Computed values

crystal & space group & functional & unit cell dimension a [Å] & lattice parameter c [Å] \\
\hline
Cs3Rb2Br2I3 & I4/mmm, No. 139 & GGA-PBEsol & 5.191 & 36.70 \\